Computed values

zinc-blende CdTe in F-43m, P on Te's site next to P on Te's site, charge +2, C1 symmetry | PBEsol at r2SCAN's lattice | P–P bond length at the defect (64-site supercell, single k-point): 2.218 angstrom